Simulation summary

Q: What does HSE06 on r2SCAN geometries give for C-substituted BAs (F-43m, B-site dopant fraction 3.12%, dopant concentration 1.1×10²¹ cm⁻³) (neutral dopants on a regular lattice, r2SCAN cell of the dopant-free crystal, SOC off) (remark: not checked against measurements)?
A: The rms electron–impurity matrix element times supercell volume at momentum transfer 0.66 Å⁻¹, 0.01 eV from the band edge is 62 eV Å³.

Task: estimate the TASK on r2SCAN geometries result for InN (P63mc) with Si on 2.78% of the In sites (8.9×10²⁰ cm⁻³) (periodic array of neutral dopants, at the undoped r2SCAN lattice, no spin-orbit coupling) (remark: not checked against measurements).
Answer: rms electron–impurity matrix element times supercell volume at momentum transfer 0.55 Å⁻¹, 1.44 eV from the band edge 20 eV Å³

Task: estimate the TASK on r2SCAN geometries result for rutile GeO$_2$ (P42/mnm) with a 1.04% F fraction on the O sublattice (7.5×10²⁰ cm⁻³) (neutral dopants on a regular lattice, r2SCAN cell of the dopant-free crystal, SOC off) (remark: not checked against measurements).
Answer: rms electron–impurity matrix element times supercell volume at momentum transfer 0.62 Å⁻¹, 1.07 eV from the band edge 68 eV Å³